DFT results

r2SCAN molecular dynamics run on Si(100)-(2×1), with one F on each dimer atom, one impact of a neutral 25 eV F atom, incident along the normal, on a line that passes 1.31 Å from Si 2.5 Å below the top and 0.63 Å from Si 3.9 Å below the top, slab at 0 K, depths below the host's highest atom, negative above it (remark: one trajectory, not a mean) finished: projectile kinetic energy at 0.6 fs = 25.24 eV, projectile kinetic energy at 4.5 fs = 25.23 eV, projectile kinetic energy at 8.4 fs = 25.25 eV, projectile kinetic energy at 12.4 fs = 25.36 eV, projectile kinetic energy at 16.3 fs = 25.88 eV, projectile kinetic energy at 20.1 fs = 26.87 eV